First-principles data

crystal	system	method	remark	result
Si(CH3)2(N(CH3)2) adsorbed on W(110)	-	rev-vdW-DF2	this method missed its lab check	formation energy referenced to gas-phase CH<sub>4</sub>, NH<sub>3</sub>, SiH<sub>4</sub> and H<sub>2</sub> -0.22 eV
one extra H2O molecule (intact or dissociated into two OH groups) in amorphous In-Ga-Zn-O (In:Ga:Zn = 1:3:2)	at a site beside a void where it rests at charge 0 as two hydroxyls, with O bonded to Ga at 1.81 Å, Zn at 1.97 Å, and O bonded to Ga at 1.91 Å, Ga at 2.05 Å, Zn at 2.24 Å, Fermi level at the conduction band minimum, against water vapour	HISS	a learned potential made the glass; not checked against measurements, and a related check on crystals missed; without dispersion; one site in one model	defect formation energy E^f[X^q] for q = 0 -0.71 eV